First-principles data

Q: What does hybrid DFT (HSE06) give for an adatom of vanadium on free-standing monolayer 2H-WS2 (remark: not checked against measurements)?
A: The binding energy of the free neutral atom to the sheet (positive if bound) is 1.08 eV.